Computed values

non-crystalline Al2O3 with 7.2 surface OH groups per square nanometer, reaction O-H* + MoOCl4 → O-MoOCl3* + HCl, 10 Pa gas pressure, 1.11 nm² cell | transition-state theory on rev-vdW-DF2//r2SCAN+rVV10 (remark: this method missed its lab check on sticking probabilities; includes a surface proton's move; one patch of a glass that a learned potential made; other bonds change too; the slab has a lower form) | Arrhenius activation energy for reaction from the adsorbed state (250 °C): 0.20 eV | log10 of the forward rate constant from the adsorbed state (s⁻¹) at 250 °C: 11.3
AlH(CH3)2Br* fragmentation step giving AlH(CH3)Br* + CH3* on an Al3Sc(111) slab with an Al/Sc mixed termination | optB88-vdW//rev-vdW-DF2 (remark: this method puts whole depositions too far uphill) | surface reaction energy ΔE, each adsorbate in its own cell: 0.07 eV
amorphous 4:1:1 indium-gallium-zinc oxide, In atom (neighbours O at 2.07, 2.11, 2.16, 2.20 and 2.46 Å; nearest metal In at 3.05 Å; 2.33 Å from the defect) at an O vacancy (charge +1; the missing O was bonded to 4 In; nearest metals In at 2.2 Å, In at 2.3 Å, In at 2.5 Å, In at 2.7 Å and Ga at 3.3 Å) | DFT-r2SCAN (remark: a learned potential made the glass; it may ionize in a larger cell; this form is never the stable one in HSE06) | s-orbital spin population in the atom's PAW sphere: 0.042 electrons | p-orbital spin population in the atom's PAW sphere: 0.027 electrons | local d spin magnetization in the PAW sphere: 0.007 electrons
gas-phase reaction Nb((CH3)3CN)(N(CH3)2)3 → NbH((CH3)3CN)(N(CH3)2)2 + CH3NCH2 | PBE0-D3(BJ) (remark: not checked against measurements) | heat of reaction, ΔH, at 298 K: 188.2 kJ mol⁻¹ | reaction entropy change, ΔS_r, at 298 K and 1 bar: 176 J/(mol K)